| formula | space group | system | functional | remark | result |
|---|---|---|---|---|---|
| BaMn₆O₁₂ | No. 12 | - | an independent-particle absorption spectrum (r2SCAN, shifted to HSE06's gap) | - | photon energy at α = 1 × 10⁴ cm⁻¹ 1.86 eV; IPA birefringence Δn(0) in the static limit 0.287; difference in optical absorption threshold between polarizations 0.10 eV; independent-particle refractive index in the long-wavelength limit 2.64; independent-particle electronic dielectric constant 6.98; maximum theoretical power conversion efficiency (PCE) of a solar absorber layer 100 nm thick 23.3 % |
| Cs2NiO2 | I4/mmm | - | r2SCAN+U with independent particles and r2SCAN+U's gap, where absorption reaches 1 per μm | by direct transitions alone, 0.03 eV above the indirect gap | photon energy at α = 1 × 10⁴ cm⁻¹ 2.82 eV |
| K2Cu3Ge5O14 | P-1 | - | r2SCAN+U with independent particles and r2SCAN+U's gap, where absorption reaches 1 per μm | - | photon energy at α = 1 × 10⁴ cm⁻¹ 2.39 eV |
| Sr₃CdO₄ | No. 221 | - | an independent-particle absorption spectrum (r2SCAN+rVV10, shifted to HSE06's gap) | by direct transitions alone, 0.57 eV above the indirect gap | photon energy at α = 1 × 10⁴ cm⁻¹ 2.46 eV |
| YSb₃Te₆ | No. 160 | - | r2SCAN+D4 with independent particles and HSE06's gap, where absorption reaches 1 per μm | - | photon energy at α = 1 × 10⁴ cm⁻¹ 0.82 eV |
| La2Zr2O5S2 | I4/mmm | - | r2SCAN with independent particles and HSE06's gap, where absorption reaches 1 per μm | 0.71 eV above the gap | photon energy at α = 1 × 10⁴ cm⁻¹ 3.98 eV |
| Ruddlesden-Popper Ba2SnO4 | I4/mmm | gap: HSE06, wavelength: 589, thickness: 500 | r2SCAN with independent particles and HSE06's gap, where absorption reaches 1 per μm | by direct transitions alone, 0.39 eV above the indirect gap | photon energy at α = 1 × 10⁴ cm⁻¹ 4.84 eV |
| Y₂W₂O₇ | No. 12 | - | r2SCAN+U with independent particles and r2SCAN+U's gap, where absorption reaches 1 per μm | by direct transitions alone, 0.09 eV above the indirect gap | photon energy at α = 1 × 10⁴ cm⁻¹ 1.51 eV |